ordered Hf₀.₅Zr₀.₅N (P4/mmm) / vdW-DF / min. optical phonon freq. at Γ (imag. as negative) 162.9 cm-1
half-Heusler PtScSb / PBE / min. optical phonon freq. at Γ (imag. as negative) 148.6 cm-1
LaAsIn₂O₆ (P3̄m1) / MACE-MPA-0+D3(BJ) (machine-learned potential) / min. optical phonon freq. at Γ (imag. as negative) -276.8 cm-1
NiCo₄Cu₅ (P4/mmm) / EAM (force field) (remark: doubtful: it relaxed to a cell whose proportions differ from the given one's by over 8%) / min. optical phonon freq. at Γ (imag. as negative) 76.97 cm-1
AgYO₂ (P6₃/mmc) / PBE / min. optical phonon freq. at Γ (imag. as negative) 30.84 cm-1 / relative permittivity εr (electronic contribution, averaged over directions) 4.915 / directionally averaged long-wavelength refractive index 2.217
Y2AlInN4 (R3m) / MACE-MPA-0+D3(BJ) (machine-learned potential) / min. optical phonon freq. at Γ (imag. as negative) 83.60 cm-1
antiperovskite Ca3SnO (Pm-3m), +0.75% biaxial strain in the (001) plane / MACE-MPA-0+D3(BJ) (machine-learned potential) / min. optical phonon freq. at Γ (imag. as negative) 117.0 cm-1
TiZrSr₂O₆ (Amm2) / rigid-ion Morse (force field) (remark: doubtful) / min. optical phonon freq. at Γ (imag. as negative) 93.23 cm-1
ordered In₀.₅Ga₀.₅P (P3m1), biaxial ε∥ = +0.8%, (0001) plane / PBEsol (remark: doubtful: the pseudopotential, basis or grid may have caused an error) / min. optical phonon freq. at Γ (imag. as negative) 60.32 cm-1
Cd2AsCl (P3m1) / AM05 / min. optical phonon freq. at Γ (imag. as negative) 31.27 cm-1
ZnCdNiFe (Pmm2) / MACE-MPA-0 (machine-learned potential) / min. optical phonon freq. at Γ (imag. as negative) 81.00 cm-1
α-mercury(II) sulfide, biaxial ε∥ = -0.75%, (101̄0) plane / PET-MAD-S 1.6+D3(BJ) (machine-learned potential) / min. optical phonon freq. at Γ (imag. as negative) 39.36 cm-1
h-boron nitride (P6₃/mmc), +3.38% [11̄00]/[112̄0] shear strain / rev-vdW-DF2 / min. optical phonon freq. at Γ (imag. as negative) 33.31 cm-1
TaBaSbO₆ (F4̄3m), constrained to the SrTaSbO₆ lattice / PBEsol / min. optical phonon freq. at Γ (imag. as negative) 111.1 cm-1 / relative permittivity εr (electronic contribution, averaged over directions) 4.617 / directionally averaged long-wavelength refractive index 2.149 / birefringence Δn (ne − no) 0.000
Ag3Cu3Sn2 (Pm) / MACE-MPA-0 (machine-learned potential) / min. optical phonon freq. at Γ (imag. as negative) 45.52 cm-1
ordered AlAs₀.₅Sb₀.₅ (P4̄m2) / TPSS / min. optical phonon freq. at Γ (imag. as negative) 78.59 cm-1